Compound	Case	Method	Remark	Result
Ge(100)-(2×1):H (one H per dimer atom) with 0.8 O per nm² adsorbed	reaction H2O(g) → O(surface) + H2(g), 1.28 nm² cell	rev-vdW-DF2//r2SCAN+rVV10	r2SCAN+rVV10 missed its lab check on metals	coverage-averaged reaction energy, 0 → this coverage -0.02 eV
Si–Co–Si-terminated CoSi2(111) dosed from the pristine state to 16.4 adsorbed Cl per nm²	reaction HCl(g) → Cl(surface) + 1/2 H2(g), 1.10 nm² cell	r2SCAN+rVV10	not checked against measurements; a rebuilt layer, which a real surface needn't reach; r2SCAN+rVV10's magnetism here may be an artefact	coverage-averaged reaction energy, 0 → this coverage -0.71 eV
initially bare Ag(111), after adsorbing 3.5 O per nm²	reaction O(g) → O(surface), 0.86 nm² cell	RPBE//r2SCAN+rVV10	r2SCAN+rVV10 missed its lab check	coverage-averaged reaction energy, 0 → this coverage -2.92 eV
F-covered Pd(111) at a coverage of 7.6 F atoms/nm², starting from the clean surface	reaction HF(g) → F(surface) + 1/2 H2(g), 0.79 nm² cell	rev-vdW-DF2//r2SCAN+rVV10	r2SCAN+rVV10 missed its lab check; a rebuilt layer, which a real surface needn't reach; its electronic state is in doubt; r2SCAN+rVV10's magnetism here may be an artefact	coverage-averaged reaction energy, 0 → this coverage 0.65 eV
initially bare GaAs(110), after adsorbing 17.7 O per nm²	reaction 1/2 O2(g) → O(surface), 1.35 nm² cell	rev-vdW-DF2//r2SCAN+rVV10	r2SCAN+rVV10 missed its lab check on metals; a rebuilt layer, which a real surface needn't reach	coverage-averaged reaction energy, 0 → this coverage -2.38 eV; incremental reaction energy, averaged from 13.3 per nm² up to this coverage -2.17 eV
monolayer F-terminated Si(111) (one F per top Si atom) after uptake of a further 6.9 F atoms per nm²	reaction 1/2 F2(g) → F(surface), 1.15 nm² cell	HSE06//r2SCAN+rVV10	r2SCAN+rVV10 missed its lab check on metals; a rebuilt layer, which a real surface needn't reach	coverage-averaged reaction energy, 0 → this coverage -3.77 eV; incremental reaction energy, averaged from 5.2 per nm² up to this coverage -3.86 eV
initially bare α-Al2O3(0001), after replacing 5.1 O per nm² by S	reaction O(surface) + H2S(g) → S(surface) + H2O(g), 1.37 nm² cell	RPBE//r2SCAN+rVV10	not checked against measurements; a rebuilt layer, which a real surface needn't reach	coverage-averaged reaction energy, 0 → this coverage 0.32 eV; incremental reaction energy, averaged from 2.9 per nm² up to this coverage 0.60 eV